First-principles data

Q: What does HISS give for a Si dangling bond (backed by three O) with added H near the interface of nitrided SiO2 on Si(110) (6.1 Å into the amorphous SiO2 from interface 1) (remark: one site in one model; shallow levels aren't counted; a lower structure may be missing)?
A: The most stable charge state over the full Si bandgap is 0.00 e.